First-principles data

With r²SCAN, we obtain for Sn12Au4La (Im-3, No. 204) an atomic volume of 26.1 Å3/atom.

With Boltzmann equation in r2SCAN, we obtain for lutetium carbodiimide (Lu2(CN2)3) (R-3c, No. 167) a wave-like tunneling fraction of the lattice thermal conductivity at 300 K from the Boltzmann transport equation with r2SCAN of 8.90 %, a ratio of the largest to the smallest principal lattice thermal conductivity at 300 K calculated with r2SCAN of 1.68, a lattice thermal conductivity along the least conductive direction at 300 K (r2SCAN) of 2.82 W/mK, an average frequency-normalised phonon broadening at 300 K at the r2SCAN level of 2.7 % and a BTE-calculated mean phonon thermal conductivity κph at 300 K using the r²SCAN functional of 3.46 W/mK.

With GGA-PBEsol, we obtain for Ni4ErAs2 (P42/mnm, No. 136) an electrical resistivity of a square nanowire 8 nm wide at 300 K of 26.5 μΩ·cm.

Calculations on lanthanum orthovanadate (LaVO4) (P21/c, No. 14) with r2SCAN, from the elastic constants yield a longitudinal sound velocity vl (polycrystalline average) of 5.66 km/s, a polycrystalline shear wave velocity vs of 2.90 km/s and a Debye characteristic temperature from elastic data of 396 K.

Calculations on PtCaP (P63/mmc, No. 194) with r2SCAN+rVV10 yield a bulk modulus K of 104 GPa.

With r²SCAN, we obtain for the (110) surface of SrLaEuNbO6 (P-1) (remark: perhaps lowered by a distortion) an E_surf of 0.92 J/m2.

Calculations on Ag2SrSiS4 (I222, No. 23) with r²SCAN yield an atomic volume of 22.0 Å3/atom.

With r²SCAN, we obtain for Ta8Mn (I4/mmm) a calculated Eg of 0.00 eV.

With G0W0@r2SCAN (with r2SCAN's spin-orbit coupling added), we obtain for Al4Bi2O9 (Pbam, No. 55) a calculated lowest direct G₀W₀ quasiparticle gap including SOC of 4.69 eV and a calculated energy difference between the lowest direct and fundamental quasiparticle gaps (G₀W₀ including spin–orbit coupling) of 0.00 eV.

With r2SCAN+rVV10, we obtain for K2CdGeTe4 (I-42m) a modulus of rigidity of 13 GPa and a Young's modulus of 32 GPa.

Calculations on double perovskite OsNiLa2O6 with r²SCAN yield an atomic volume of 12.4 Å3/atom.

With r²SCAN, we obtain for ZnNiZr4 (P4/mcc, No. 124) a formation energy of -0.24 eV atom⁻¹.